Computed values

Task: estimate the transition-state theory on r2SCAN+rVV10 result for a single Cu adatom on the Al_0.75Ge_0.25 top layer of Al(111) (remark: not checked against measurements; the adatom is metastable, as it's lower once it enters or rearranges the surface; the added element's arrangement is assumed).
Answer: site-exchange rate per path with a top-layer atom, 25 °C 3.4e+10 s⁻¹ and site-exchange rate per path with a top-layer atom, 100 °C 8.1e+10 s⁻¹